DFT results

compound	symmetry	case	method	surface energy [J/m²]
SrSn$_3$O$_4$ (strontium tin oxide)	P-62c, hexagonal	(10-10) surface plane	r2SCAN	0.41
SrNi2As2	I4/mmm	(105) surface, no spin	r2SCAN	0.71
La-Mg-Al compound La$_2$Mg$_2$Al$_{15}$	R-3m, rhombohedral	(10-11) surface plane	r2SCAN	0.93
Fe-Ni compound Fe$_2$Ni$_3$	I4/mmm, tetragonal	(103) surface plane	r2SCAN	2.49
Sc3GaC	Pm-3m	(210) surface	r2SCAN	1.93
Fe5Ir	Cmmm	(010) surface	r2SCAN	2.57
Zr$_5$Sn$_3$N (zirconium tin nitride)	P6$_3$/mcm, hexagonal	(11-20) surface plane	r2SCAN	1.54
AlSiCN	Pmn2$_1$, orthorhombic	(100) surface plane	r2SCAN+rVV10	2.81
Hg2SeS	P-4m2	(110) surface	r2SCAN	0.15
SmCrS$_3$ (samarium chromium sulfide)	Pnma, orthorhombic	(103) surface plane	r2SCAN+rVV10	1.11
CaBi4O9	P2/c	(110) surface	r2SCAN+rVV10	0.79
TiVGaN (titanium vanadium gallium nitride)	P-3m1, trigonal	(01-11) surface plane	r2SCAN	1.94